DD-PBE0 on HSE06 geometries predicts that Al on Hf's site next to W on Hf's site in monoclinic HfO2 (P21/c) (charge -1, spin 1, about C1 symmetry, nucleus: Al with 6 O at 1.85 to 2.12 Å, part of the defect, 3.35 Å from the atom with the most spin) has a net spin on the atom (in its Voronoi cell) of 0.008 electrons.
ωB97M-V//r²SCAN+rVV10 with a CCSD(T) cluster correction predicts that the etch step (*O)SiF3 + HF(g) + iPrOH(g) → *OH + CH3(CH(CH3)(OH))(g) + SiF4(g) (HF breaking the last Si-O back bond, with iPrOH as the proton's relay; once the site has reacted with 1 HF) on SiO2(0001) (α-quartz) with a surface hydroxyl density of 9.7 nm⁻² in the form of geminal silanols (cell area 1.44 nm²) (remark: r2SCAN+rVV10 missed its lab check on barriers) has an activation barrier (from the adsorbed state) of 1.31 eV, a transition-state energy (relative to the separated reactants) of -0.02 eV, a reverse barrier (from the adsorbed products) of 0.81 eV and an overall barrier (largest rise from any state to a later one, desorption included) of 1.31 eV.